Relaxed structures from a DFT study of the gas-phase insertion SiH(N(CH3)2)3 + GeH2 → CH3N(CH3)Si(GeH3)(N(CH3)2)N(CH3)CH3

They can include metastable forms and fragments. Learned potentials proposed many of the starting structures.

A free molecule (6 C, 1 Ge, 21 H, 3 N and 1 Si atoms, singlet), relaxed in ωB97X-D3(BJ):
32
pbc="F F F"
C 1.407 -0.029 2.451
H 2.167 0.547 1.901
H 0.959 0.65 3.202
H 1.928 -0.838 2.996
N 0.414 -0.564 1.542
C -0.609 -1.353 2.196
H -1.352 -1.692 1.461
H -0.173 -2.244 2.687
H -1.139 -0.773 2.978
Si 0.308 0.024 -0.066
Ge 2.504 0.122 -0.968
H 2.481 0.19 -2.51
H 3.296 -1.148 -0.596
H 3.343 1.327 -0.492
N -0.654 -1.116 -0.931
C -1.513 -0.718 -2.027
H -2.431 -1.335 -2.049
H -1.818 0.331 -1.91
H -1.018 -0.824 -3.013
C -0.222 -2.499 -1.009
H 0.453 -2.734 -0.171
H 0.319 -2.715 -1.952
H -1.084 -3.19 -0.953
N -0.367 1.602 -0.158
C -1.548 1.93 0.615
H -1.679 1.206 1.434
H -2.471 1.92 0.002
H -1.458 2.936 1.065
C -0.075 2.548 -1.212
H 0.079 3.563 -0.801
H -0.89 2.612 -1.961
H 0.843 2.263 -1.748

The reactants' complex (6 C, 1 Ge, 21 H, 3 N and 1 Si atoms, singlet), relaxed in ωB97X-D3(BJ):
32
pbc="F F F"
C -0.929 2.469 0.942
H -2.02 2.6 1.061
H -0.529 2.072 1.885
H -0.486 3.468 0.775
N -0.637 1.565 -0.163
C -1.115 2.094 -1.428
H -0.63 3.056 -1.677
H -2.206 2.264 -1.378
H -0.914 1.412 -2.263
Si 0.532 0.347 0.093
H 1.966 0.692 0.175
N 0.174 -0.388 1.599
C -1.173 -0.692 2.038
H -1.355 -1.783 2.085
H -1.366 -0.281 3.048
H -1.907 -0.25 1.349
C 1.206 -0.904 2.476
H 1.09 -0.509 3.503
H 2.202 -0.609 2.114
H 1.18 -2.009 2.541
N 0.438 -0.854 -1.246
C -0.93 -1.331 -1.536
H -1.58 -0.495 -1.817
H -0.897 -2.038 -2.378
H -1.36 -1.837 -0.656
C 1.274 -2.021 -0.886
H 1.409 -2.662 -1.772
H 0.797 -2.606 -0.082
H 2.264 -1.684 -0.556
Ge 1.291 0.008 -3.018
H 1.481 1.398 -2.259
H 2.732 -0.492 -2.569
